crystal & symmetry & system & method & remark & result \\
\hline
InGaZnO$_{4}$ & P2/m & Al–N defect pair (AlZn–NO), Ga and Zn ordered in rows, charge +1, spin 1/2, on the O site with 2 Ga and 2 Zn at a mean 2.03 Å, about Cs symmetry, nucleus: N with 1 Al at 1.91 Å and 2 Ga at 1.96 to 1.97 Å, part of the defect and with the most spin & HSE06 hybrid DFT & - & PAW-sphere p spin population of the atom 0.550 electrons \\
SiHF3 adsorbed on Ir(211) & - & - & r2SCAN+rVV10//rev-vdW-DF2 & the same calculation in rev-vdW-DF2 missed its lab check on binding energies & harmonic Gibbs free energy of adsorption at 10 Pa and 200 °C 0.70 eV; harmonic Gibbs free energy of adsorption at 10 Pa and 300 °C 0.91 eV; harmonic Gibbs free energy of adsorption at 10 Pa and 400 °C 1.12 eV \\